First-principles data

We ran r2SCAN on HSE06 geometries on oxygen-site selenium (Se_O) in monoclinic hafnium(IV) oxide (charge +1, spin 1/2, on the O site with 3 Hf at a mean 2.08 Å, about C1 symmetry, nucleus: O with 3 Hf at 2.08 to 2.16 Å, 3.02 Å from the atom with the most spin) (remark: this charge is never the stable one; in a test radical the isotropic part was over 25% off the all-electron value) and found that its isotropic hyperfine parameter a for ¹⁷O is -8.86 MHz and its electron–nuclear dipolar coupling constant T for ¹⁷O (A∥ = A_iso + 2T) is -4.16 MHz.

When oxygen-site nitrogen complexed with zirconium-site aluminum (N_O–Al_Zr) in m-zirconium(IV) oxide (charge +3, spin 1/2, on the O site with 3 Zr at a mean 2.09 Å, about C1 symmetry, nucleus: O with 1 Al at 1.84 Å and 3 Zr at 2.21 to 2.28 Å, 2.63 Å from the atom with the most spin) is calculated with DD-PBE0 on HSE06 geometries, the isotropic hyperfine parameter a for ¹⁷O is -2.65 MHz, the electron–nuclear dipolar coupling constant T for ¹⁷O (A∥ = A_iso + 2T) is -2.21 MHz and the local spin population from Voronoi analysis is 0.012 electrons.

We ran r2SCAN on HSE06 geometries on interstitial C in β-Ga2O3 (C2/m) (charge +1, spin 1/2, about C1 symmetry, nucleus: O with 1 C at 1.34 Å and 2 Ga at 1.93 to 2.05 Å, 1.34 Å from the atom with the most spin) (remark: this charge is never the stable one; in a test radical the isotropic part was over 25% off the all-electron value) and found that its isotropic hyperfine parameter a for ¹⁷O is -16.6 MHz and its electron–nuclear dipolar coupling constant T for ¹⁷O (A∥ = A_iso + 2T) is -13.3 MHz.

When magnesium-site lithium complexed with magnesium-site gallium (Li_Mg–Ga_Mg) in MgO (magnesium monoxide) (charge +1, spin 1/2, about Cs symmetry, nucleus: O with 6 Mg at 2.07 to 2.13 Å, 2.94 Å from the atom with the most spin, mean of 2 alike) is calculated with HSE06 hybrid DFT (remark: HSE06, which gave the structure, may spread the hole too far), the isotropic hyperfine parameter a for ¹⁷O is -1.48 MHz, the electron–nuclear dipolar coupling constant T for ¹⁷O (A∥ = A_iso + 2T) is -4.99 MHz, the oxygen-17 quadrupole coupling constant (QCC) is -0.67 MHz, the EFG asymmetry parameter η is 0.47, the local spin population from Voronoi analysis is 0.028 electrons and the l = 1 component of the spin population in the atom's PAW sphere is 0.025 electrons.

When hafnium-site tungsten (W_Hf) in HfZrO₄ (hafnium zirconate) (Pc) (polar orthorhombic phase, Hf and Zr in alternate (001) planes, charge 0, spin 1, about C1 symmetry, nucleus: O with 1 W at 2.04 Å, 1 Hf at 2.13 Å and 1 Zr at 2.16 Å, 2.04 Å from the atom with the most spin) is calculated with PBEsol on HSE06 geometries, the isotropic hyperfine parameter a for ¹⁷O is 2.88 MHz, the electron–nuclear dipolar coupling constant T for ¹⁷O (A∥ = A_iso + 2T) is 2.13 MHz, the oxygen-17 quadrupole coupling constant (QCC) is 2.52 MHz and the local spin population from Voronoi analysis is 0.080 electrons.

We ran DD-PBE0 on HSE06 geometries on Ir on Zn's site in wurtzite ZnO (P63mc) (charge +2, spin 1/2, about Cs symmetry, nucleus: O with 3 Zn at 2.01 to 2.03 Å and 1 Ir at 2.07 Å, 2.07 Å from the atom with the most spin) (remark: sensitive to the k-mesh; rough, as it's sensitive to the k-mesh) and found that its isotropic hyperfine parameter a for ¹⁷O is -1.20 MHz and its electron–nuclear dipolar coupling constant T for ¹⁷O (A∥ = A_iso + 2T) is -1.89 MHz.

We ran HSE06 hybrid DFT on silicon on the hafnium site complexed with oxygen-site fluorine (Si_Hf–F_O) in hafnon (hafnium(IV) silicate) (charge +2, spin 1/2, about C1 symmetry, nucleus: O with 1 Si at 1.64 Å and 2 Hf at 2.15 to 2.23 Å, 2.55 Å from the atom with the most spin) and found that its isotropic hyperfine parameter a for ¹⁷O is -15.8 MHz, its electron–nuclear dipolar coupling constant T for ¹⁷O (A∥ = A_iso + 2T) is -16.5 MHz, its local spin population from Voronoi analysis is 0.094 electrons, its s-orbital spin population in the atom's PAW sphere is 0.003 electrons and its l = 1 component of the spin population in the atom's PAW sphere is 0.084 electrons.

When interstitial hydrogen complexed with interstitial hydrogen (Hᵢ–Hᵢ) in theta-aluminum(III) oxide (charge -1, spin 1/2, about C1 symmetry, nucleus: O with 4 Al at 1.83 to 2.01 Å, 2.24 Å from the atom with the most spin) is calculated with HSE06 hybrid DFT (remark: this charge is never the stable one), the isotropic hyperfine parameter a for ¹⁷O is -26.2 MHz, the electron–nuclear dipolar coupling constant T for ¹⁷O (A∥ = A_iso + 2T) is -5.31 MHz, the oxygen-17 quadrupole coupling constant (QCC) is -1.03 MHz, the EFG asymmetry parameter η is 0.20, the local spin population from Voronoi analysis is 0.030 electrons and the s-orbital spin population in the atom's PAW sphere is 0.003 electrons.

We ran PBEsol on HSE06 geometries on titanium-site rhenium (Re_Ti) in tetragonal strontium titanium trioxide (charge +1, spin 1, about C1 symmetry, nucleus: O with 1 Re at 1.93 Å, 1 Ti at 2.04 Å and 2 Sr at 2.69 to 2.70 Å, 1.93 Å from the atom with the most spin) (remark: some of the distortion may be the host's own) and found that its isotropic hyperfine parameter a for ¹⁷O is 0.46 MHz, its electron–nuclear dipolar coupling constant T for ¹⁷O (A∥ = A_iso + 2T) is -4.90 MHz, its oxygen-17 quadrupole coupling constant (QCC) is -1.82 MHz and its local spin population from Voronoi analysis is 0.067 electrons.

When an oxygen vacancy defect complexed with germanium-site gallium (Vac_O–Ga_Ge) in rutile germanium(IV) oxide (P4₂/mnm) (charge 0, spin 1/2, about Cs symmetry, nucleus: O with 3 Ge at 1.85 to 1.94 Å, 3.32 Å from the atom with the most spin, mean of 2 alike) is calculated with HSE06 hybrid DFT (remark: this charge is never the stable one), the isotropic hyperfine parameter a for ¹⁷O is -17.6 MHz, the electron–nuclear dipolar coupling constant T for ¹⁷O (A∥ = A_iso + 2T) is -3.02 MHz, the oxygen-17 quadrupole coupling constant (QCC) is 7.57 MHz, the EFG asymmetry parameter η is 0.21, the local spin population from Voronoi analysis is 0.025 electrons and the s-orbital spin population in the atom's PAW sphere is 0.002 electrons.

We ran PBEsol on HSE06 geometries on Si on Y's site next to Zr on Y's site in cubic Y2O3 (Ia-3) (charge +1, spin 1/2, on the Y site with 6 O at a mean 2.28 Å and the Y site with 6 O at a mean 2.28 Å, about C1 symmetry, nucleus: O with 1 Si at 1.66 Å, 2 Y at 2.49 to 2.66 Å and 1 Zr at 2.76 Å, 2.76 Å from the atom with the most spin) (remark: this charge is never the stable one) and found that its isotropic hyperfine parameter a for ¹⁷O is -39.2 MHz, its electron–nuclear dipolar coupling constant T for ¹⁷O (A∥ = A_iso + 2T) is -1.81 MHz, its oxygen-17 quadrupole coupling constant (QCC) is -3.78 MHz and its local spin population from Voronoi analysis is 0.054 electrons.

We ran HSE06 hybrid DFT on lanthanum-site tin (Sn_La) in hexagonal lanthanum sesquioxide (P-3m1) (charge 0, spin 1/2, about C3v symmetry, nucleus: O with 1 Sn at 2.09 Å and 3 La at 2.46 to 2.56 Å, 2.09 Å from the atom with the most spin, mean of 3 alike) (remark: this charge is never the stable one) and found that its isotropic hyperfine parameter a for ¹⁷O is -67.6 MHz, its electron–nuclear dipolar coupling constant T for ¹⁷O (A∥ = A_iso + 2T) is -18.5 MHz, its oxygen-17 quadrupole coupling constant (QCC) is -4.03 MHz, its EFG asymmetry parameter η is 0.04, its local spin population from Voronoi analysis is 0.121 electrons and its s-orbital spin population in the atom's PAW sphere is 0.008 electrons.